DFT results

formula & space group & system & theory & computed band-gap energy [eV] & observed \\
\hline
CaO & P63/mmc & - & CAM-B3LYP & 8.06 & CaO (rock-salt, Fm-3m): band gap = 7.09 eV \\
double perovskite Ba2FeWO6 & #225 & - & HSE12 & 0.00 & - \\
Zr3S2Te4 & P3m1 & - & LDA & 0.00 & - \\
In3AlP3As & #38 & on the lattice of Ga3AlP3As & HSE06 & 1.74 & - \\
Pd2CuAu & #123 & - & MN15-L & 0.00 & - \\
Ag2PS3 & #44 & - & HSEsol & 0.00 & - \\
HfPd5 & #65 & - & v2-sregTM & 0.00 & - \\
Ta2Co3Cu & #166 & +2.25% shear strain between [0001] and [1-100] & PBEsol & 0.00 & - \\
ScInGa2N4 & #8 & - & HSE06 & 2.56 & - \\
V5Mo & P-3m1 & +2.4% biaxial strain in the (0001) plane, other dimensions held & LDA & 0.00 & - \\
Ba2PtSi & #160 & - & HSE06 & 0.00 & - \\
Cs2RbTlPd2S4 & Cm & - & WC & 1.06 & - \\
Ag2ZnO4 & I41/a & on the lattice of Ag2CdO4 & HISS & 2.58 & - \\
CdCN2 & R-3m & +1% biaxial strain in the (0001) plane, other dimensions held & GW (G₀W₀@HSE06) & 4.16 & - \\
Cs2ZrF6 & #164 & on the lattice of Cs2TiF6 & DD-r2SCANH & 12.14 & - \\
Hf2PtS5Se & P3m1 & +1% uniaxial strain along [1-100] & PBEsol+SOC & 0.32 & - \\
K2HSCl & #11 & - & HSE06 & 4.66 & - \\
VSi & P213 & - & rev-vdW-DF2 & 0.00 & - \\
Ir2RhZn & #119 & - & r2SCAN-L & 0.00 & - \\
CsRbHOCl & #1 & +1.5% biaxial strain in the (001) plane & HISS & 5.48 & - \\
AgAlS2 & #166 & - & r2SCAN+D4 & 2.11 & AgAlS2 (chalcopyrite, I-42d): band gap = 3.13 eV \\
YTiAl4 & #216 & - & WC & 0.00 & - \\
Ge3CO8 & #1 & on the lattice of Si3CO8 & HISS & 7.34 & - \\
BaSrSi & #62 & - & r2SCANh & 0.54 & - \\